According to PBEsol, a surface step running in the [010] direction on the (100) facet with aluminum termination of RuAl [Pm-3m, no. 221] (unreconstructed, one layer high, from the vicinal (401) surface with terraces 11.9 Å wide, second lowest-energy edge termination in PBEsol at midway chemical potentials, whose least coordinated atom is Al with 8 neighbours, with 0.5 fewer Al atoms per period than the crystal and its terraces would have) (remark: such dipoles came out smaller than the few measured ones) has a step dipole moment per period (positive if it lowers the work function) of -0.622 D.

At the r2SCAN+rVV10 on rescaled PBEsol geometries level, the step edge parallel to [1-11] between (110) terraces of MoSi2 (C11b structure, unreconstructed, one layer high, from the vicinal (4 3 -1) surface with terraces 13.7 Å wide, lowest-energy edge termination in PBEsol at midway chemical potentials, whose least coordinated atom is Si with 5 neighbours, stoichiometric) (remark: such dipoles came out smaller than the few measured ones) shows a step dipole moment per period (positive if it lowers the work function) of -0.221 D.

According to LDA on rescaled PBEsol geometries, the open step along [11-2] on the (111) surface of Ir [Fm-3m] (unreconstructed, one layer high, from the vicinal (243) surface with terraces 8.1 Å wide) (remark: such dipoles came out smaller than the few measured ones) has a step dipole moment per period (positive if it lowers the work function) of 0.349 D.

At the PBEsol level, the B step edge (close-packed, triangular microfacet) on the (111) face of NiSi2 (fluorite structure, unreconstructed, terrace ending in a whole Si-Ni-Si layer, one layer high, from the vicinal (553) surface with terraces 14.3 Å wide, second lowest-energy edge termination in PBEsol at midway chemical potentials, whose least coordinated atom is Ni with 4 neighbours, with 1 fewer Si atom per period than the crystal and its terraces would have) (remark: rough, as it depends on the slab's thickness; such dipoles came out smaller than the few measured ones) shows a step dipole moment per period (positive if it lowers the work function) of -0.167 D.

At the RPBE on rescaled PBEsol geometries level, the step edge parallel to [1-11] between (110) terraces of Mo [Im-3m, no. 229] (unreconstructed, one layer high, from the vicinal (6 5 -1) surface with terraces 14.1 Å wide) (remark: such dipoles came out smaller than the few measured ones) shows a step dipole moment per period (positive if it lowers the work function) of 0.152 D.

At the LDA on rescaled PBEsol geometries level, the step along [1-210] (that of faces tilted towards (10-10)) on the (10-11) surface of Ru [P63/mmc] (unreconstructed, terrace ending in a close pair of planes, one layer high, from the vicinal (20-21) surface with terraces 8.5 Å wide, second lowest-energy edge termination in PBEsol, whose least coordinated atom is Ru with 6 neighbours) (remark: such dipoles came out smaller than the few measured ones) shows a step dipole moment per period (positive if it lowers the work function) of 0.276 D.

At the RPBE on rescaled PBEsol geometries level, the open step along [11-2] on the (111) surface of Rh [Fm-3m] (unreconstructed, one layer high, from the vicinal (243) surface with terraces 8.0 Å wide) (remark: such dipoles came out smaller than the few measured ones) shows a step dipole moment per period (positive if it lowers the work function) of 0.352 D.

At the r2SCAN+rVV10 on rescaled PBEsol geometries level, the step edge parallel to [1-10] between (110) terraces of W [Im-3m, no. 229] (unreconstructed, one layer high, from the vicinal (3 3 -2) surface with terraces 4.7 Å wide) (remark: such dipoles came out smaller than the few measured ones) shows a step dipole moment per period (positive if it lowers the work function) of 0.387 D.